Simulation summary

[DFT (LDA)] orthorhombic CaCl2 [Pnnm], Y substituting for Ca, 1 in 8: net μ_spin per cell = 0.976 μ_B, largest single-site spin moment (m_max) = 0.728 μ_B
[DFT (r2SCAN)] InBiS, I substituting for S in a sheet, 1 in 12 (remark: doubtful: a missing or small moment may come from starting with too little spin, or none): work function = 3.58 eV
[hybrid DFT (HSE06)] tetragonal Pd14FeNb [P4/mmm, #123], neutral Vac_{Pd} defect (site 3 of 5), simulation box of 32 atoms: electronic DOS in a window of about ±0.4 eV centered on the Fermi energy = 0.537 states/eV per atom, spin polarization ratio near the Fermi energy = -24.32 %, largest single-site spin moment (m_max) = 3.882 μ_B
[DFT-PBEsol] Mg2NiAg [Fm-3m], neutral Ni vacancy, 32-atom cell, from the pure elements: defect formation energy = 0.23 eV
[DFT-PBEsol] monoclinic Ag5Pt7 [C2/m, #12] (remark: without LO-TO splitting): highest-frequency Γ mode without LO–TO splitting = 212 cm-1
[hybrid DFT (HSE06)] orthorhombic Fe2CuGe2 [Pmma, #51], neutral Fe_{Ge} defect (6-fold site), simulation box of 30 atoms: electronic DOS in a window of about ±0.4 eV centered on the Fermi energy = 0.273 states/eV per atom, spin polarization ratio near the Fermi energy = -22.11 %, net μ_spin per cell = 33.3 μ_B, largest single-site spin moment (m_max) = 3.357 μ_B
[DFT (LDA)] monoclinic CoSeBr [C2/m, #12], ultrathin sheet, N = 2 layers: calculated smallest direct gap = 0.432 eV
[DFT-PBEsol] PtNi2, (010) film, about 11 Å thick, with Pd for the outermost Ni: electronic DOS in a window of about ±0.2 eV centered on the Fermi energy = 1.496 states/eV per atom, spin polarization ratio near the Fermi energy = -52.95 %, largest single-site spin moment (m_max) = 0.804 μ_B
[DFT (LDA)] tetragonal In2CuAgTe4 [I-42m, #121], (100) surface, 9.5 Å thick film (remark: doubtful: it includes the strain energy of another functional's geometry): surface energy γ = 0.86 J/m^2
[r2SCAN+SOC] orthorhombic Rh3Zr2Hf [Immm, #71], (010) surface, 8.7 Å thick film: work function = 4.14 eV
[AM05] tetragonal Pt2PuSi2 [P4/nmm, #129], Ga_{Si} defect (4-fold site), 25% Ga doping (remark: not the ground state): electronic DOS in a window of about ±0.4 eV centered on the Fermi energy = 1.831 states/eV per atom, spin polarization ratio near the Fermi energy = 70.95 %, net μ_spin per cell = 10.45 μ_B, largest single-site spin moment (m_max) = 5.042 μ_B
[SOGGA] monoclinic TaHf2Mg3N6 [C2/m, #12], neutral O_{i} defect, simulation box of 36 atoms: electronic DOS in a window of about ±0.4 eV centered on the Fermi energy = 0.091 states/eV per atom
[DFT (r2SCAN)] tetragonal Hf8Si [I4/mmm, #139], Ti_{Hf} defect (next to 10 Hf and 2 Si), 1/24 substitution: energy of substitution = 0.02 eV
[DFT-PBEsol] Ba3TaSn2O9 [P4/mmm], neutral Ba interstitial, 30-atom cell: electronic DOS in a window of about ±0.4 eV centered on the Fermi energy = 0.218 states/eV per atom
[PET-OMat-S (machine-learned potential)] trigonal Cr2Ta4C3 [P3m1, #156], Nb_{Ta} defect (site 4 of 4), 1/16 substitution: energy of substitution = 0.19 eV
[hybrid DFT (HSE06)] cubic SnTlCaLi [F-43m, #216]: V/N = 25.6 Å3/atom